When θ-CuAl₂ symmetric tilt grain boundary (101)[010] with substitutional Mo on Al sites (GB solute coverage = 1.08 atoms nm⁻²) is calculated with RPBE (remark: not checked against measurements; a lower structure of the clean boundary exists), the ΔE_seg, most stable site, referenced to the like site in bulk CuAl₂ (negative for binding) is -0.27 eV.